Computed values

Formula & Symmetry & System & Functional & Remark & Result \\
\hline
dititanium nitride & No. 136 & Pt in solid solution, rich limits from the elemental reference phases or the onset of spontaneous vacancy formation, neglecting secondary compound phases & PBEsol on r2SCAN geometries & the same calculation in r2SCAN missed its lab check & equilibrium activation energy for diffusion by the Ti vacancy mechanism, relative to its most stable site (Ti-rich limit) 6.05 eV; equilibrium E_a for Ti-vacancy-assisted diffusion from the ground-state site, N-rich 3.49 eV \\
TiSi2 & Fddd & dissolved Ru, rich limits set by the pure elements or spontaneous vacancies, ignoring other compounds & RPBE on r2SCAN geometries & the same calculation in r2SCAN missed its lab check; this route is in doubt & equilibrium activation energy for diffusion by the Ti vacancy mechanism, relative to its most stable site (Ti-rich limit) 7.41 eV; equilibrium E_a for Ti-vacancy-assisted diffusion from the ground-state site, Si-rich 5.86 eV \\
titanium diboride & No. 191 & Ru in solid solution, rich limits from the elemental reference phases or the onset of spontaneous vacancy formation, neglecting secondary compound phases & r²SCAN & this method missed its lab check; may not be converged with the cell's size; this route is in doubt & equilibrium activation energy for diffusion by the Ti vacancy mechanism, relative to its most stable site (Ti-rich limit) 10.16 eV; equilibrium E_a for Ti-vacancy-assisted diffusion from the ground-state site, B-rich 6.79 eV \\
pentatitanium trisilicide & No. 193 & Zn in solid solution, rich limits from the elemental reference phases or the onset of spontaneous vacancy formation, neglecting secondary compound phases & r²SCAN & this method missed its lab check & equilibrium activation energy for diffusion by the Ti vacancy mechanism, relative to its most stable site (Ti-rich limit) 7.39 eV; equilibrium E_a for Ti-vacancy-assisted diffusion from the ground-state site, Si-rich 3.92 eV \\
TiC & Fm-3m & dissolved W, rich limits set by the pure elements or spontaneous vacancies, ignoring other compounds & optB86b-vdW on r2SCAN geometries & the same calculation in r2SCAN missed its lab check; this route is in doubt & equilibrium activation energy for diffusion by the Ti vacancy mechanism, relative to its most stable site (Ti-rich limit) 10.59 eV; equilibrium E_a for Ti-vacancy-assisted diffusion from the ground-state site, C-rich 9.72 eV \\
titanium nitride & No. 225 & Na in solid solution, rich limits from the elemental reference phases or the onset of spontaneous vacancy formation, neglecting secondary compound phases & RPBE on r2SCAN geometries & the same calculation in r2SCAN missed its lab check & equilibrium activation energy for diffusion by the Ti vacancy mechanism, relative to its most stable site (Ti-rich limit) 5.28 eV; equilibrium E_a for Ti-vacancy-assisted diffusion from the ground-state site, N-rich 3.51 eV \\